Simulation summary

compound	space group	system	method	substitutional energy [eV]
IrFe3	#225	point defect Mn_Fe (next to 8 Fe), 1 in 24	PET-OMat-S (machine-learned potential)	0.3
AlGa3N4	#25	point defect O_N (next to 1 Al and 3 Ga), 1 in 16	PBEsol	-0.7
Pt5Se8Te2	#2	point defect Cl_Se (site 1 of 4), 1 in 16	BEEF-vdW	0.2
Nb3Si2	#127	point defect Zr_Nb (6-fold site), 1 in 18	PBEsol	-0.6